Computed values

Task: estimate the r2SCAN+rVV10 result for the reaction O-Ga(NMe2)2* + H2O → O-Ga(NMe2)(OH)* + HNMe2 (co-reactant's ligand exchange; following O-H* + Ga(NMe2)3 → O-Ga(NMe2)2* + HNMe2; the grafted Ga is bonded to one O and one OH of the surface) on hydroxylated α-cristobalite SiO₂(101) (single silanols, 4.9 OH/nm²) (cell area 1.63 nm²).
Answer: energy of the slab's highest occupied state with respect to vacuum prior to reaction -5.57 eV, lowest unoccupied eigenvalue of the slab prior to the step (E_vac = 0) -1.13 eV and μz(TS) − μz(initial surface) per cell with z pointing out of the surface 0.21 e Å

Q: What does r²SCAN give for an O atom (bonded to 2 In and 1 Ga; 3.00 Å from the defect) at an O vacancy holding one H (charge +1; as H on metal; the missing O was bonded to 2 In and 2 Zn; nearest metals Zn at 1.9 Å, In at 2.0 Å, Zn at 2.3 Å, In at 2.4 Å and Ga at 3.4 Å) in amorphous InGaZnO4 (cooled at 3 K/ps) (remark: not checked against measurements; a learned potential made the glass; without the cell's charged background, about 0.2 eV higher per unit of positive charge; with the core hole its sign may differ)?
A: The initial-state O 1s binding energy relative to the average for oxygen in the defect-free film is 0.31 eV and the initial-state ΔBE(O 1s) vs. the same atom without the defect is 0.25 eV.